First-principles data

Q: What does r2SCAN give for SrGa2TiN4 in P3121?
A: The shear modulus is 81 GPa and the Young's modulus is 207 GPa.

Q: What does PBE0 give for F<sub>21</sub>Hf<sub>3</sub>LuZn<sub>3</sub> in C2/c?
A: The static permittivity is 6.3.

Task: estimate the PBEsol result for CuNi<sub>3</sub> in Pm-3m.
Answer: mean spin polarisation of a current that phonons alone scatter 72 %, largest spin polarisation along any direction of a current that phonons alone scatter 72 %, size of the mean spin polarisation of a current that phonons alone scatter 72 % and phonon-limited resistivity at 300 K along the best direction 2.35 μΩ cm

Task: estimate the r2SCAN result for the (112) facet of Hf<sub>3</sub>O<sub>12</sub>Tb<sub>4</sub> in P-1 (remark: 4f levels left out).
Answer: ionization energy 6.25 eV

Task: estimate the r2SCAN result for HfO<sub>8</sub>Pd<sub>6</sub> in Fm-3m.
Answer: volume 14.3 Å³/atom

Task: estimate the the Bethe-Salpeter equation (on r2SCAN's bands) result for NdOF in Pnma.
Answer: binding energy of the lowest singlet exciton by the Bethe-Salpeter equation 1.256 eV, height of the first bright exciton above the lowest singlet 82 meV, separation of the lowest singlet from the first that isn't dark 82 meV, total oscillator strength of the first bright exciton 1.67 per nm³, best-polarised oscillator strength of the first bright exciton 5.0 per nm³ and height of the lowest singlet exciton above the lowest triplet 178.0 meV

Q: What does r2SCAN give for Cu<sub>3</sub>Nb in Cmcm?
A: The bulk modulus is 173 GPa.

Experimentally, MgAl2O4 (Fd-3m) has a bulk modulus of 197.9 GPa (cubic).
Q: What does r2SCAN, Reuss's bound at 300 K give for MgAl2O4 spinel in Fd-3m?
A: The Reuss bulk modulus at 300 K by r2SCAN is 193.1 GPa.

Q: What does r2SCAN with independent particles and HSE06's gap give for Ga<sub>2</sub>O<sub>13</sub>Ti<sub>6</sub> in C2/m?
A: The Abbe number is 13.6, the spread of the onset of absorption between polarisations is 0.51 eV, the electronic permittivity by independent particles is 5.40, the limiting solar efficiency of a film 500 nm thick is 5.3 % and the absorption coefficient at 589 nm is 0.00 per μm.

Task: estimate the r2SCAN+rVV10 result for ZrNb5 in P-3m1.
Answer: energy of formation 0.06 eV/atom

Q: What does r2SCAN, of the electrons alone, at long wavelengths give for O<sub>6</sub>SrTa<sub>2</sub> in P-31m?
A: The birefringence is 0.299 and the refractive index is 1.941.

Task: estimate the Boltzmann equation in r2SCAN, with Sr's mass set to 137.3 result for CaInSrTe<sub>4</sub>Y in P2/m (temperature: 300, mass of: Sr, mass: 137.3).
Answer: mean lattice thermal conductivity at 300 K by the Boltzmann equation in r2SCAN, with one element's mass changed 1.74 W/(m K), lattice thermal conductivity in its best direction at 300 K by the Boltzmann equation in r2SCAN, with one element's mass changed 1.95 W/(m K), lattice thermal conductivity in its worst direction at 300 K by the Boltzmann equation in r2SCAN, with one element's mass changed 1.54 W/(m K), ratio of the best direction's lattice thermal conductivity to the worst's at 300 K by the Boltzmann equation in r2SCAN, with one element's mass changed 1.27, mean lattice thermal conductivity with one isotope of each element at 300 K by the Boltzmann equation in r2SCAN, with one element's mass changed 1.75 W/(m K) and mean width of the phonons, as a share of their frequency, at 300 K by the Boltzmann equation in r2SCAN, with one element's mass changed 2.30 %

Task: estimate the r2SCAN+rVV10 result for the (103) surface of LiThSb2 in I4/mmm.
Answer: work function 3.37 eV

Q: What does r2SCANh give for AsBe<sub>2</sub>P<sub>3</sub>Si<sub>2</sub> in C2?
A: The net moment is 0.00 μB/atom.

Q: What does r2SCAN with the coupling to phonons give for Pd6PH2 in P2221?
A: The Sommerfeld coefficient γ in r2SCAN, with any correction for spin-orbit coupling is 9.44 mJ/(mol K²).

Task: estimate the r2SCAN result for BaGa<sub>3</sub>LiN<sub>4</sub> in P2/m.
Answer: shear modulus 77 GPa and Young's modulus 190 GPa

Q: What does strained cells' levels (r2SCAN, without spin-orbit coupling) give for SeTe<sub>2</sub> in P2/c (temperature: 300, bands: hse06, carriers: holes, doping: 19)?
A: The holes' deformation potential is 1.0 eV.

In experiments on Al12O19Sr (magnetoplumbite, P63/mmc), the band gap is 7.6 eV (approximate).
Q: What does HSE06 give for Al<sub>12</sub>O<sub>19</sub>Sr in P6<sub>3</sub>mc?
A: The calculated least direct gap is 6.54 eV and the calculated band gap with spin-orbit coupling is 6.54 eV.

Q: What does r2SCAN give for As<sub>6</sub>Si<sub>12</sub>W in P-1?
A: The density is 3.92 g/cm³, the energy above competing phases is 340 meV/atom, the cohesive energy is 4.06 eV/atom and the states at Fermi level is 0.21 per eV per atom.

Task: estimate the r2SCAN result for ScPt2Ga4 in P63/mmc.
Answer: density 10.00 g/cm³, energy above competing phases 47 meV/atom, cohesive energy 4.59 eV/atom and states at Fermi level 0.45 per eV per atom

Task: estimate the r2SCAN result for Cu<sub>2</sub>Mg<sub>11</sub>Sb<sub>8</sub> in P-1.
Answer: energy of formation -0.40 eV/atom

Task: estimate the r2SCAN result for Al<sub>4</sub>Ca<sub>3</sub>Ge<sub>4</sub>Sr in P-6m2.
Answer: bulk modulus 52 GPa

Q: What does r2SCAN give for Lu5YN4 in P-3m1?
A: The density is 10.15 g/cm³, the energy above competing phases is 48 meV/atom, the cohesive energy is 6.10 eV/atom and the states at Fermi level is 0.29 per eV per atom.

Q: What does rev-vdW-DF2 give for Te<sub>3</sub>Y<sub>2</sub> in P2/m?
A: The volume is 34.3 Å³/atom.

Q: What does HSE06 give for Li3Ti2V3FeCo4Ge5 in Imm2?
A: The calculated band gap is 1.25 eV.

Task: estimate the r2SCAN result for Pd<sub>2</sub>Si in I4/mmm.
Answer: spin polarisation of the current, negative for the minority spin 0.00 %, lowest plasma frequency of any direction 6.22 eV, highest plasma frequency of any direction 8.59 eV, resistivity times mean free path 9.9 10⁻¹⁶ Ω m², resistivity times mean free path, along the best axis 6.7 10⁻¹⁶ Ω m² and resistivity times mean free path, along the worst axis 13.0 10⁻¹⁶ Ω m²

Task: estimate the r2SCAN result for NiMoN2 in P63/mmc.
Answer: calculated band gap 0.00 eV

Task: estimate the HSE06 result for AcAsPt in P2<sub>1</sub>3.
Answer: calculated band gap 0.32 eV

Task: estimate the r2SCAN, of the electrons alone, at long wavelengths result for InNbO3 in R3m.
Answer: birefringence 0.219 and refractive index 2.729

As measured, CuMg2 (Fddd) has a formation enthalpy of -29.5 kJ/mol, or -0.102 eV/atom (orthorhombic, 298 K).
Task: estimate the r2SCAN result for CuMg<sub>2</sub> in Fddd.
Answer: energy of formation -0.10 eV/atom

Task: estimate the r2SCAN result for BiGeHf<sub>2</sub>Pt<sub>3</sub>ScSn in Imm2.
Answer: volume 21.1 Å³/atom

Task: estimate the r2SCAN result for LiGeB3 in Pa-3.
Answer: volume 11.5 Å³/atom